First-principles data

formula, symmetry, case, functional, mean nearest-neighbor separation [Å], shortest center-to-vertex distance in the Ti coordination polyhedron [Å], d_max from Ti to its first coordination shell [Å]
hexagonal titanium, P6/mmm, shear strain of +1.5% between the [11-20] and [0001] directions, GGA-PBEsol, 2.671, 2.607, 2.975